formula	symmetry	system	lab value	functional	result
orthorhombic Al4MoRu	Cmmm, no. 65	(010) slab, t_film = 4.2 Å	-	PBEsol	D(E) averaged from about 0.2 eV below to about 0.2 eV above E_F 0.165 states/eV per atom
Ir3Ge	I4/mcm	(101) surface, 4.4 Å film	-	r2SCAN	surface formation energy 2.0 J m-2
CaBe2Ge2-type Pd2Sb2Sr	-	(100) slab, t_film = 6.9 Å	bulk Pd2Sb2Sr (CaBe2Ge2 type, P4/nmm): band gap 0 eV (a metal, no gap)	PBEsol	calculated energy band gap 0.0 eV
tetragonal Al2GaIn2N5	I-4m2, no. 119	V_{Al}× center, 50-atom supercell	-	r²SCAN+D4	net magnetic moment of the simulation cell (spin only) 3 μB; maximum local spin moment 0.606 μB